| Formula | Space group | Method | Result |
|---|---|---|---|
| Y2Sc3S7 | C2/m | DFT-r2SCAN | zz component of the Y electric-field-gradient tensor in its principal axis system 4.97 ×10²¹ V/m²; electric field gradient asymmetry η at the yttrium nucleus 0.88 |
| ZnCu<sub>2</sub>Pd | I-4m2, #119 | DFT-r2SCAN | zz component of the Pd electric-field-gradient tensor in its principal axis system 2.34 ×10²¹ V/m²; electric field gradient asymmetry η at the palladium nucleus 0.00; modulus of the palladium nuclear quadrupole coupling e²Qq/h 37.3 MHz; max. NQR freq. (Pd) 11.2 MHz; zz component of the Zn electric-field-gradient tensor in its principal axis system -1.65 ×10²¹ V/m²; electric field gradient asymmetry η at the zinc nucleus 0.00 |
| ordered ScMg<sub>0.5</sub>Zn<sub>1.5</sub> | P-3m1, #164 | DFT-r2SCAN | zz component of the Sc electric-field-gradient tensor in its principal axis system -0.65 ×10²¹ V/m²; electric field gradient asymmetry η at the scandium nucleus 0.00; modulus of the scandium nuclear quadrupole coupling e²Qq/h 3.47 MHz; max. NQR freq. (Sc) 0.744 MHz; zz component of the Mg electric-field-gradient tensor in its principal axis system 0.62 ×10²¹ V/m²; electric field gradient asymmetry η at the magnesium nucleus 0.00 |
| Ti8CN4 | P-4m2 | DFT-r2SCAN | zz component of the C electric-field-gradient tensor in its principal axis system 0.76 ×10²¹ V/m²; electric field gradient asymmetry η at the carbon nucleus 0.00 |
| Y6GeSb2Se3 | C2/m | r2SCAN+rVV10 | zz component of the Ge electric-field-gradient tensor in its principal axis system 1.11 ×10²¹ V/m²; electric field gradient asymmetry η at the germanium nucleus 0.34; modulus of the germanium nuclear quadrupole coupling e²Qq/h 5.28 MHz; max. NQR freq. (Ge) 0.871 MHz; zz component of the Sb electric-field-gradient tensor in its principal axis system 2.14 ×10²¹ V/m²; electric field gradient asymmetry η at the antimony nucleus 0.25 |
| PuZnCsCl<sub>6</sub> | P312, #149 | r2SCAN+U | zz component of the Cs electric-field-gradient tensor in its principal axis system -5.50 ×10²¹ V/m²; electric field gradient asymmetry η at the cesium nucleus 0.06; modulus of the cesium nuclear quadrupole coupling e²Qq/h 0.456 MHz; max. NQR freq. (Cs) 0.098 MHz; zz component of the Zn electric-field-gradient tensor in its principal axis system -0.40 ×10²¹ V/m²; electric field gradient asymmetry η at the zinc nucleus 0.71 |
| Y<sub>2</sub>LaTe<sub>4</sub> | Cmcm, #63 | r2SCAN+rVV10 | zz component of the La electric-field-gradient tensor in its principal axis system 11.6 ×10²¹ V/m²; electric field gradient asymmetry η at the lanthanum nucleus 0.87; modulus of the lanthanum nuclear quadrupole coupling e²Qq/h 57.6 MHz; max. NQR freq. (La) 11.3 MHz; zz component of the Y electric-field-gradient tensor in its principal axis system -1.13 ×10²¹ V/m²; electric field gradient asymmetry η at the yttrium nucleus 0.15 |
| Y<sub>5</sub>SiS<sub>5</sub> | C2/m, #12 | DFT-r2SCAN | zz component of the Si electric-field-gradient tensor in its principal axis system 0.60 ×10²¹ V/m²; electric field gradient asymmetry η at the silicon nucleus 0.83 |
| ZnCo<sub>4</sub>Hf<sub>3</sub> | R-3m, #166 | DFT-r2SCAN | zz component of the Zn electric-field-gradient tensor in its principal axis system 0.93 ×10²¹ V/m²; electric field gradient asymmetry η at the zinc nucleus 0.00; modulus of the zinc nuclear quadrupole coupling e²Qq/h 2.74 MHz; max. NQR freq. (Zn) 0.821 MHz |
| RhLaSb | I4<sub>1</sub>md, #109 | r2SCAN+rVV10 | zz component of the La electric-field-gradient tensor in its principal axis system -7.38 ×10²¹ V/m²; electric field gradient asymmetry η at the lanthanum nucleus 0.36; modulus of the lanthanum nuclear quadrupole coupling e²Qq/h 36.7 MHz; max. NQR freq. (La) 7.77 MHz; zz component of the Rh electric-field-gradient tensor in its principal axis system 11.4 ×10²¹ V/m²; electric field gradient asymmetry η at the rhodium nucleus 0.49 |
| Hg3OCl2 | P-1 | r2SCAN+rVV10 | zz component of the O electric-field-gradient tensor in its principal axis system 10.1 ×10²¹ V/m²; electric field gradient asymmetry η at the oxygen nucleus 0.87; modulus of the oxygen nuclear quadrupole coupling e²Qq/h 6.25 MHz; max. NQR freq. (O) 1.69 MHz |
| Al<sub>6</sub>GaCu | P4/mmm, #123 | DFT-r2SCAN | zz component of the Cu electric-field-gradient tensor in its principal axis system 0.12 ×10²¹ V/m²; electric field gradient asymmetry η at the copper nucleus 0.00; modulus of the copper nuclear quadrupole coupling e²Qq/h 0.659 MHz; max. NQR freq. (Cu) 0.329 MHz |
| PaTa3O10 | Fddd | DFT-r2SCAN | zz component of the Pa electric-field-gradient tensor in its principal axis system -28.2 ×10²¹ V/m²; electric field gradient asymmetry η at the protactinium nucleus 0.03 |
| elpasolite LaNaCs<sub>2</sub>F<sub>6</sub> | - | DFT-r2SCAN | zz component of the Cs electric-field-gradient tensor in its principal axis system 0.00 ×10²¹ V/m²; zz component of the Na electric-field-gradient tensor in its principal axis system 0.00 ×10²¹ V/m²; zz component of the La electric-field-gradient tensor in its principal axis system 0.00 ×10²¹ V/m²; zz component of the F electric-field-gradient tensor in its principal axis system -0.20 ×10²¹ V/m²; electric field gradient asymmetry η at the fluorine nucleus 0.00 |
| SnAuLa<sub>2</sub> | Amm2, #38 | DFT-r2SCAN | zz component of the Sn electric-field-gradient tensor in its principal axis system -8.99 ×10²¹ V/m²; electric field gradient asymmetry η at the tin nucleus 0.71 |
| Mo<sub>2</sub>AlBa<sub>5</sub>O<sub>11</sub> | Pnma, #62 | r2SCAN+U | zz component of the Al electric-field-gradient tensor in its principal axis system -1.52 ×10²¹ V/m²; electric field gradient asymmetry η at the aluminum nucleus 0.54; modulus of the aluminum nuclear quadrupole coupling e²Qq/h 5.39 MHz; max. NQR freq. (Al) 1.54 MHz |